DFT results

Calculations on Rh2MoAl in P4/mmm with r2SCAN yield a volume of 13.8 Å³/atom.